Compound & Symmetry & Functional & Absorption of a small sphere in water (400 to 700 nm) [μm²/μm³] & Absorption of a small sphere in water (700 to 1350 nm) [μm²/μm³] \\
\hline
Ge2 Pd1 Rh2 & P4/mbm & r²SCAN & 19 & 6.0 \\
ordered Mg$_{1.5}$Zn$_{0.5}$Rh & Cmmm & r²SCAN & 24 & 4.5 \\
Ag5 Au2 Ba4 & P2/m & r²SCAN & 31 & 8.3 \\
HfRhIrAl & F-43m & r²SCAN & 13 & 7.6 \\